TASK predicts that vacant O site near the boundary between non-crystalline HfO2 and non-crystalline InGa3Zn2O8 (interface 1, depth 2.0 Å into a-HfO2, CN(Hf) = 3, CN(Zn) = 1) (remark: one site in one model; shallow levels aren't counted; includes a wider rearrangement of the stack; a lower structure may be missing) has a stable charge state across the a-InGa3Zn2O8 band gap of 2 e.

DFT-HSE06 predicts that vacant O site near the boundary between non-crystalline Al2O3 and non-crystalline InGa3Zn2O8 (within non-crystalline Al2O3, 0.4 Å from interface no. 2) (remark: one site in one model; shallow levels aren't counted; includes a wider rearrangement of the stack; a lower structure may be missing) has a stable charge state across the a-InGa3Zn2O8 band gap of 2 e.